DFT results

Mg4RuAg3 (No. 123) was studied in SCAN (remark: doubtful: it includes the strain energy of another functional's geometry), where its energy of formation equals -0.2 eV/atom.